Computed values

formula, space group, case, functional, remark, result
RbInSe, No. 63, +2% uniaxial strain along [010], r2SCAN, without LO-TO splitting, highest optical phonon frequency at Γ 181 cm⁻¹
Na2ZnSnSe3S, Cm, -, PBEsol, doubtful, orientationally averaged effective hole mass (harmonic average) 1.025 m₀